crystal & method & remark & result \\
\hline
Ge adatom on Al(111) & RPBE & the same calculation in r2SCAN+rVV10 missed its lab check on barriers & surface migration energy by the hopping mechanism, easiest direction 0.050 eV \\
single Co adatom on one layer of pseudomorphic Re on Ru(0001) & PBEsol & not checked against measurements; the added element's arrangement is assumed & surface migration energy by the hopping mechanism, easiest direction 0.340 eV \\
one Co atom coadsorbed with 0.25 monolayer of O on Cu(100) & PBEsol & not checked against measurements; the search for paths was incomplete; a saddle lies slightly off the traced path; the added element's arrangement is assumed & surface migration energy by the hopping mechanism, easiest direction 1.377 eV \\
a single Co adatom on Ir(111) under 1.5% of biaxial tension & RPBE & not checked against measurements & surface migration energy by the hopping mechanism, easiest direction 0.257 eV \\
single Co adatom on Ta(110) with 0.25 ML Ti substituted into the top layer & PBEsol & not checked against measurements; functionals disagree on its spin; the added element's arrangement is assumed & surface migration energy by the hopping mechanism, easiest direction 0.606 eV; exchange diffusion barrier with a surface atom 1.069 eV \\
one Ru atom coadsorbed with 0.25 monolayer of C on Pt(111) & RPBE & not checked against measurements; the added element's arrangement is assumed & surface migration energy by the hopping mechanism, easiest direction 1.108 eV \\